Simulation summary

With WC, we obtain for anatase hafnium(IV) oxide (at 9 GPa) (remark: doubtful: it includes the strain energy of another functional's geometry) a relative enthalpy ΔH (vs. fluorite phase) of 164.2 meV/atom. Calculations on cotunnite-type calcium difluoride (at 2.5 GPa) with rSCAN (remark: doubtful: it includes the strain energy of another functional's geometry) yield a relative enthalpy ΔH (vs. fluorite phase) of 16.60 meV/atom.